Computed values

| Compound | Symmetry | System | Functional | Remark | Result |
|---|---|---|---|---|---|
| InAg$_{2}$MgBa | I-4m2 | point defect Cs$_\text{Ba}$, 1 in 5 | MACE-MPA-0 (machine-learned potential) | - | substitution energy 1.52 eV |
| Ba4Ag2N | - | (010) film, about 12 Å thick (on the ordered crystal's own axes) | HSE | - | density of states within about 0.2 eV of the Fermi level 0.722 states/eV per atom |
| K$_{5}$RbP$_{2}$ (11-20) surface | P3m1 | 14.1 Å film | r²SCAN | - | ionization energy 2.16 eV |
| Ir$_{3}$FeLa$_{2}$P$_{4}$ | P-4m2 | point defect Ru$_\text{Fe}$, 1 in 4 | GGA-PBEsol | - | density of states within about 0.4 eV of the Fermi level 0.503 states/eV per atom |
| AlInCr$_{4}$C$_{2}$ | P-6m2 | point defect Cr$_\text{In}^{0}$, 32-atom cell | rMS-RPBEl | doubtful | density of states within about 0.4 eV of the Fermi level 0.681 states/eV per atom; spin polarisation near the Fermi level 11.40 %; net spin moment of the cell 5.002 μB; largest spin moment on one atom 3.323 μB |
| Al$_{5}$Nb$_{3}$ | P4/mmm | - | GGA-PBEsol | - | density of states within about 0.4 eV of the Fermi level 0.451 states/eV per atom |
| Ag2SnTe3 | Cmc21 | (110) surface, 20.2 Å film | r²SCAN | - | ionization energy 5.08 eV |
| SnAg$_{2}$SSe$_{2}$ (010) surface | Cmc2$_{1}$ | 10.9 Å film | HSE | - | calculated smallest direct gap 1.483 eV |
| Au$_{2}$ScSi (001) surface | Cmcm | 10.4 Å film | HSE | - | work function 4.85 eV |
| MgHfIr2 | Fm-3m | - | r²SCAN-L | - | density of states within about 0.2 eV of the Fermi level 0.093 states/eV per atom |
| CoFeSi | - | (010)-cut slab, about 7 Å thick, with Hf for the outermost Co | BEEF-vdW | - | net moment 0.54 μB/atom |
| Hf2PdSi2 | Immm | (100) surface, 3.8 Å film | r²SCAN+SOC | - | density of states within about 0.2 eV of the Fermi level 0.909 states/eV per atom |
| Ca2Pd4Ga3Sb | P-4m2 | - | rev-vdW-DF2 | - | density of states within about 0.4 eV of the Fermi level 0.469 states/eV per atom |
| SnCo$_{2}$Fe$_{2}$Cu$_{2}$Ge$_{3}$ | Pmm2 | - | GGA-PBEsol | - | energy of mixing from CuFeCoGe2 and CuFeCoSn2 in the Pmma structure 21.76 meV/atom; Poisson's ratio (Hill average) 0.292; longitudinal speed of sound in a polycrystal 5.469 km/s; transverse speed of sound in a polycrystal 2.963 km/s; elastic Debye temperature 417.8 K |
| SrSiO$_{3}$ | P-1 | point defect Cr$_\text{Si}$ (site 3 of 3), 1 in 6 | HSE | - | lattice constant a 6.972 Å; lattice constant b 6.990 Å; lattice constant c 9.813 Å; mean distance from the doped site to its 4 nearest neighbours 1.758 Å; change in volume per atom 0.896 % |
| Ni$_{4}$SrO$_{8}$ | R-3m | - | PBEsol+DMFT | - | largest lasting moment of a d shell in the paramagnet 1.680 μB; largest instantaneous moment of a d shell 1.774 μB |
| ScNbCo2 | P4/mmm | (110) surface, 4.3 Å film | r²SCAN | doubtful | work function 3.83 eV |
| layered perovskite RuSr$_{2}$O$_{4}$ (001) surface | - | 12.7 Å film | r²SCAN | - | calculated band gap 0.00 eV |
| Ga$_{2}$In$_{4}$P$_{3}$Sb$_{3}$ | P1 | - | r²SCAN | - | density of states within about 0.4 eV of the Fermi level 0.045 states/eV per atom |
| La$_{3}$GeS$_{2}$ (010) surface | Immm | 8.9 Å film | r²SCAN+rVV10 | - | work function 2.76 eV |
| LuAgSn | P31m | Bi substituting for Sn (next to 3 Ag and 6 Lu), 1 in 9 | GGA-PBEsol | - | substitution energy 0.57 eV |
| Al$_{2}$CuSc$_{3}$ (101) surface | P4/mmm | 6.1 Å film | HISS | - | work function 3.92 eV |
| Au$_{3}$AgCa$_{2}$Si$_{2}$S$_{8}$ | P2 | - | PET-OMAD-S (machine-learned potential) | doubtful: the cell and its end members may not have kept one structure | energy of mixing from CaAu2SiS4 and CaAg2SiS4 in the I222 structure 7.456 meV/atom |
| KTe3O6F | R-3 | neutral F vacancy, 44-atom cell | HSE | - | calculated widest gap near the Fermi level 2.691 eV; calculated gap between filled and empty levels 0.558 eV; net spin moment of the cell 1 μB; largest spin moment on one atom 0.032 μB |